crystal	symmetry	system	method	remark	result	observed
C15 HfNi2(100) surface	Fd-3m, cubic	-	DFT (r2SCAN)	on (100), N next to Hf, H to Hf and Ni	E_a(NH3* dissociation, r2SCAN) 0.65 eV; r2SCAN energy of NH3 fragments coadsorbed on neighboring sites -2.08 eV; r2SCAN TS energy for NH3 dissociation relative to the gas-phase molecule and clean surface -0.677 eV	-
Zr2CuSi2(101) surface	C2/m, monoclinic	-	r2SCAN+rVV10	-	γ_surf 2.3 J m-2	-
ZnMoN2	P63mc, hexagonal	-	DFT (r2SCAN)	without spin-orbit coupling	calculated band gap 0.1 eV	-
Pd5Ge2	C2/c, monoclinic	Cl_i center	DFT (r2SCAN)	-	E_b of one added Cl atom -1.06 eV; volume change on inserting one Cl atom 25.0 Å^3; ΔM_tot of the cell on adding one Cl atom 0.00 Bohr magnetons	-
Sc5Re2C7	Cmmm, orthorhombic	-	DFT (r2SCAN)	-	E_surf for the lowest-energy termination of the most easily formed face 1.49 J m-2; work function ϕ of the energetically favoured termination of the easiest-to-form crystal face 3.40 eV	-
ZrTa3C4	I4/mmm, tetragonal	-	DFT (r2SCAN)	-	rigidity modulus 220 GPa; Young's modulus E 535 GPa	-
LaCoSb2	P4/nmm	compare: mixture	PBEsol against the same mixture relaxed again	-	formation energy with respect to competing phases (PBEsol) 12 meV atom⁻¹	-
SrMg15Ta8N24(010) surface	P1, triclinic	-	DFT (r2SCAN)	-	γ_surf 1.1 J m-2	-
Ruddlesden–Popper Cs3Pb2Br7	-	-	r2SCAN+rVV10	-	volume per atom 42 Å³ per atom	-
thallium gallium diselenide	I4/mcm, tetragonal	-	hybrid DFT (HSE06)	-	calculated minimum direct energy gap 0.93 eV; calculated band gap in the presence of spin-orbit coupling 0.72 eV	TlGaSe2 (monoclinic, C2/c): band gap 1.95 eV (indirect)
HfPS	Immm, orthorhombic	-	r2SCAN+rVV10	-	ρ 7.64 g cm⁻³; energy relative to the most stable decomposition products -35 meV atom⁻¹; cohesive energy 5.90 eV/atom; DOS at E_F 0.14 per eV per atom	-
CdBe2Se3	Fdd2, orthorhombic	Na_i center	the study of a defect (r2SCAN, against HSE06's band edges, with one trapped carrier's self-interaction removed)	-	formation energy of the defect with the Fermi level at mid-gap, under growth conditions that favour it 1.75 eV; interstitial E_f at E_F = E_g/2 (elemental chemical potential) 0.52 eV	-